ZnMgSSe in R3m by PBEsol -> average volume per atom 18 Å3/atom
AlAgLi2 in F-43m by AM05 -> N(E) within ~0.2 eV of EF 0.326 states/eV per atom, Fermi velocity averaged over the Fermi surface 9.921 10⁵ m/s
Co3Pt3Fe2 in P4mm, +1.6% biaxial strain parallel to (001) by PBEsol -> average volume per atom 13 Å3/atom
MoW3GeSi7 in Amm2, +1.5% biaxial strain parallel to (010) by r²SCAN -> d_max from Ge to its first coordination shell 2.694 Å, perpendicular strain ε⊥ along the (010) normal -0.741 %
Ruddlesden-Popper Sr2SnO4 in I4/mmm, +0.5% biaxial strain in the (001) plane by rigid-ion Morse (force field) -> strain energy 0.528 meV atom⁻¹, mean in-plane stress (negative in compression) 1.113 GPa
BaSrTi2O6 in P4mm by rigid-ion Morse (force field) (remark: doubtful) -> average volume per atom 12 Å3/atom
IrWO5 in Amm2, +1.6% biaxial strain in the (001) plane by LDA -> theoretical bandgap 0.0 eV
rock-salt silver monofluoride by PBEsol -> Fermi velocity averaged over the Fermi surface 2.041 10⁵ m/s